| compound | case | functional | remark | infrared intensity per cell for polarization perpendicular to the surface [km/mol] |
|---|---|---|---|---|
| otherwise H-passivated Si(001)-(2×1) surface | band of the umbrella of SiH3 bonded to Ge (2 modes per cell) at the reacting site after the step Si2H6(g) → SiH3* + SiH3* (at the two atoms of one dimer (bare Ge and bare Ge)), cell area 2.4 nm² | r2SCAN+rVV10 | not checked against measurements; this method's intensities are noisy on Si and Ge, and weak ones by twofold or more; the product may have lower forms | 240 |
| a-SiO2 (4.1 F/nm²) | band of the Si-F stretch of F bonded to Si (mixed with the motion of the slab's own bonds; 4 modes per cell), cell area 1.5 nm² | PBEsol | not checked against measurements; one small patch, and a learned potential made the glass | 170 |